Computed values

* As₂LaRu₂ (space group I4/mmm, No. 139), r2SCAN-optimized geometry: HSE06 + Boltzmann transport with a constant relaxation time (remark: the same calculation in r2SCAN missed its lab check on Hall coefficients for a constant mean free path; so anisotropic that a polycrystal's value can lie far from the mean) ordinary low-field Hall coefficient RH for B ∥ a at 295 K (negative for electrons) 2.92 ×10⁻¹⁰ m³/C, RH (ordinary, B → 0, B ∥ c, T = 295 K, negative if electron-like) -3.92 ×10⁻¹⁰ m³/C, orientationally averaged weak-field ordinary Hall coefficient at 295 K 0.638 ×10⁻¹⁰ m³/C
* Si-doped Σ3 (111)[11̄0] coherent twin grain boundary of fcc Ir, 1.3 at/nm² of solute: RPBE (remark: the same calculation in r2SCAN missed its lab check) min. E_seg, E(most stable segregation site) − E(most stable site in bulk Ir) -0.12 eV
* second transition state in the aqueous cleavage of the Ga-As bond of Ga(OH)2(H2O)-AsH2 (a cluster model of GaAs) by acid hydrolysis with H3O⁺, no further explicit waters, etchant at 1 mol/L, hydrolysis; at this point: Ga-As breaks: B3LYP-D4/C-PCM Ga–As(leaving group) distance 3.604 angstrom, magnitude of the unstable-mode frequency 57 cm⁻¹
* wurtzite AlN with 16.7% Mg and 16.7% Si on the cation sublattice, (0001)-oriented film at -1% biaxial strain, single Al₃₂Mg₈Si₈N₄₈ special quasirandom structure: DFT-PBEsol (remark: not checked against measurements) longitudinal bulk acoustic wave velocity along the c axis, open circuit 10.63 km s⁻¹
* monoclinic (P21/c) ZrO2, clamped to the polar phase's (011) plane at -3% biaxial strain, in its own lowest orientation: r2SCAN+rVV10 effective coordination number (ECN) of Zr 6.5, mean Zr bond length 2.138 angstrom, effective coordination number (ECN) of O 3.4, mean O bond length 2.141 angstrom
* the reaction CH3C(CH2)CH3* → CH3C(CH2)CH2* + H* on Si-terminated Mo3Si(110): RPBE//rev-vdW-DF2 (remark: the reactant is unbound in this method, so this means little) energy barrier for the surface reaction from the adsorbed initial state 0.71 eV
* wurtzite GaN with 4.17% Be and 4.17% Sn on the cation sublattice, zero stress, one Ga₄₄Be₂Sn₂N₄₈ special quasirandom structure (SQS): DFT-r2SCAN (remark: the same calculation in HSE06 missed its lab check) calculated band-gap energy (counting any defect levels) 2.15 eV
* reactant complex for gas-phase oxidative addition of NH₃ to CoCl₂ to give CoH(NH₂)Cl₂, spin multiplicity 4: r2SCAN-D4//ωB97X-D3(BJ) (remark: not checked against measurements) H(298 K) − ΣH(free reactants, 298 K) -115.2 kJ mol⁻¹
* neutral Co atom interacting with a neutral La atom in vacuum, lowest-energy state found, separate α and β spatial orbitals: scalar-relativistic MP2 (remark: unlike r2SCAN's) Nα − Nβ at R = 0.6 Å 2
* gas-phase dissociative electron attachment e⁻ + PH2(tBu) → PH2⁻ + tBu: ωB97M-V//ωB97X-D3(BJ) (remark: not checked against measurements) thermochemical threshold at 0 K 1.56 eV
* cubic boron arsenide, substitutional Ge impurity at the As site, q = -1, defect density 1×10²⁰ cm⁻³, without phonon-carrier scattering: r2SCAN + T-matrix and Boltzmann transport (remark: this method missed its lab check on dopants that give free carriers; the change in the bonds probably reaches beyond the atoms calculated) mean defect-induced phonon scattering rate at 1.5 THz 0.0032 ns⁻¹, mean defect-induced phonon scattering rate at 2 THz 0.0095 ns⁻¹, mean defect-induced phonon scattering rate at 3 THz 0.060 ns⁻¹, mean defect-induced phonon scattering rate at 4 THz 0.67 ns⁻¹, mean defect-induced phonon scattering rate at 6 THz 3.8 ns⁻¹, mean defect-induced phonon scattering rate at 8 THz 2.9 ns⁻¹
* pyridine adsorbed on hydroxylated monoclinic HfO2(-111), with 2.3 terminal OH, 2.3 bridging OH and 2.3 H2O per nm², adsorbed as the whole molecule, 0.76 per square nanometre: r2SCAN+rVV10 (remark: not checked against measurements) E_slab+ads − E_slab − E_ads,free -1.25 eV
* intermediate in the aqueous cleavage of the Si-Cl bond of SiH3-Cl by HF2⁻, 3 further explicit waters, etchant at 1 mol/L, associative path; at this point: adduct: ωB97M-V/SMD//B3LYP-D4 WBI(Si–Cl_leaving) 0.30, IAO partial charge of the central Si 0.98 e, q_IAO(leaving Cl) -0.72 e, bond order (Wiberg) of the new Si–F linkage 0.49
* alpha-germanium selenide (space group Pnma, No. 62), substitutional La impurity at the Ge site: HSE06 + a hydrogenic model with r2SCAN's band mass (remark: less sure for a partly filled d or f shell; this method missed its lab check) donor level (+/0) above Ev 1.36 eV, donor level (+/0) below Ec 0.01 eV
* oxygen vacancy in amorphous In–Zn–O (In:Zn = 2:1), structure 7, 168 atoms per cell: HISS (remark: a learned potential made the glass; not checked against measurements; corrected for the glass's own relaxation) long-range diffusion barrier relative to the most stable site, q = +2 1.60 eV
* Te at the fcc Cu Σ9 (221)[11̄0] symmetric tilt GB, 0.77 nm² per solute atom: RPBE (remark: only its sign in r2SCAN was checked against measurements) Rice-Wang ΔW_sep per solute, most favorable free-surface site on either side of the fracture (< 0 embrittling) -2.17 eV
* wurtzite aluminum nitride (space group P6₃mc, No. 186), substitutional C impurity at the Al site, q = -1: DFT-r2SCAN (remark: such values missed their lab check) initial-state N 1s core-level shift ΔEB with respect to the perfect crystal for the atom at 5.2 Å from the defect centre -0.55 eV
* Ti-substituted Pbca ZrO₂ (antipolar orthorhombic), Ti/(all cations) = 6.25%, Zr₃₀Ti₂O₆₄ SQS supercell, one configuration, matched to the polar phase's (111) plane at +1% biaxial strain, own lowest-energy orientation: HSE06 on r2SCAN+rVV10 geometries (remark: not checked against measurements) highest occupied level relative to that of the polar Pca2_1 film, aligned at the anions -0.07 eV, CBM position referenced to the CBM of the polar Pca21 film, using anion alignment -0.20 eV
* β-Si₃N₄(0001) with 6.0 OH/nm² and 6.0 NH/nm², HfCl4 adsorbed on a full inhibitor layer of (dimethylamino)trimethylsilane (bound by SiMe3(NMe2) + H* → SiC3H9* + C2H7N; 2.0 per nm²), less one molecule per cell,, 1.50 nm² supercell: r2SCAN+rVV10 (remark: not checked against measurements; includes a rearrangement of the surface; the slab has a lower form) adsorption energy for molecular (undissociated) adsorption, negative if favorable -1.82 eV
* 4H-silicon carbide, complex formed by a substitutional B impurity at the C site and an interstitial O atom, 4H polytype, charge +1, on the C site with 4 Si at 1.89 Å, atom: B with 1 O at 1.38 Å and 2 Si at 1.89 Å, part of the defect: HSE06 ΔSCF on r2SCAN geometries (remark: such values missed their lab check, which had only other elements) ΔEB(B 1s) relative to B_Si (q = -1) 0.76 eV
* clean NiSi(010) with adsorbed HfCl₄, face indexed in Pnma with b the shortest axis, adsorbed as the whole molecule, 0.89 per square nanometre: RPA@PBEsol//r2SCAN+rVV10 (remark: not checked against measurements; the thin slab distorts; the surface is metastable, as it has a lower form) E_slab+ads − E_slab − E_ads,free -1.69 eV
* neutral Si atom interacting with a neutral Cu atom in vacuum, most stable electronic state found, E = 0 for the dissociated atoms: scalar-relativistic PBE0 (remark: not checked against measurements) interaction energy at a separation of 1.8 Å -0.982 eV, interaction energy at a separation of 2 Å -2.002 eV
* a-In-Zn-O (In:Zn = 1:2) containing an H_i defect, structure 3, 156 atoms per cell: HSE06 (relaxed in HSE06) + transition-state theory with r2SCAN prefactors (remark: a learned potential made the glass; the activation energy is too high, to judge by measurements) diffusion activation energy of the defect (charge state +1, 100–400 °C) 1.46 eV, log10 of the frequency factor D0 for diffusion in cm²/s, charge +1, 100–400 °C -0.3
* ionizing collision of an electron with a free CH₃CHF₂ molecule producing CHF₂CH₂ + H⁺ + 2e, parent molecule: 1,1-difluoroethane: PBE0-D3(BJ)//ωB97X-D3(BJ) thermochemical threshold at 0 K 17.94 eV
* gaseous Ru(C6H6)2, name: bis(benzene)ruthenium: PBE0-D3(BJ)//ωB97X-D3(BJ) (remark: not checked against measurements; the ion is at best metastable) vertical detachment energy of the rearranged negative ion 1.03 eV
* gas-phase reaction LaCp2(SiH3) → LaCp2 + SiH3: ωB97M(2)//PBE0-D3(BJ) (remark: not checked against measurements) bond dissociation enthalpy at 298 K 252.7 kJ mol⁻¹
* (001)-oriented polar orthorhombic Hf₀.₅Zr₀.₅O₂ film (space group Pca2_1) between two short-circuited RuAl(110) electrodes, 8 cation planes thick, ordered alloy, CsCl-type RuAl strained to fit the film, abrupt single-domain model, polarization counted from cubic fluorite, polarized from bottom to top, with one O vacancy in the outermost layer at the top interface, one per 79 Å², neutral cell, planes counted from the interface that the polarization points away from: r2SCAN+rVV10 (remark: not checked against measurements) DOS at the Fermi level in cation layer 7 0.0056 per eV per cation, DOS at the Fermi level in cation layer 8 0.12 per eV per cation
* bixbyite In2O3 (space group Ia-3), N on O's site, in its lowest form at each charge: DFT-HSE06 (remark: not checked against measurements) transition level (2+/0) above Ev 1.50 eV, dε(+2/0)/dP, referenced to the VBM -14 meV/GPa, shift per unit pressure of the (+2/0) trap depth measured from the conduction band edge, EC − ET 51 meV/GPa
* amorphous In-Ga-Zn oxide (In:Ga:Zn = 2:1:1), O atom (bonded to 1 In, 1 Ga and 1 Zn; 3.67 Å from the defect) at an O vacancy holding one H (charge +1; as H on metal; the missing O was bonded to 1 In, 1 Ga and 1 Zn; nearest metals Ga at 1.7 Å, Zn at 2.1 Å, In at 2.1 Å, In at 3.6 Å and In at 3.8 Å): HSE06 on r2SCAN geometries (remark: such values missed their lab check; a learned potential made the glass) ¹⁷O quadrupole coupling constant (C_Q) 4.24 MHz
* ZrSiO4 (space group I41/amd), Gd on Si's site: r2SCAN with HSE06 band edges (remark: a further charge may be stable; this method missed its lab check) minimum stable charge state -1 e
* CH₂CHCHNC* → CH₂CHCH* + CN* on Ni-terminated δ-Ni₂Si(100) (lattice parameters b < a < c): rev-vdW-DF2 (remark: this method missed its lab check) energy barrier for the surface reaction from the adsorbed initial state 1.08 eV
* acid hydrolysis of the Ge–O bond in Ge(OH)₃-OSiH₃ (a cluster model of SiGe oxide) with aqueous H₃O⁺, associative attack at 1 molar etchant, with 3 more water molecules included explicitly: ωB97M-V/C-PCM//B3LYP-D4 (remark: this method missed its lab check; probably too high, as the hydronium must stay beside the bond) Gibbs free energy barrier at 25 °C (largest rise from the reactants or any preceding minimum) 60.5 kJ mol⁻¹, log10(k_Eyring/s⁻¹) per bond at 25 °C with 1 mol/L etchant 2.2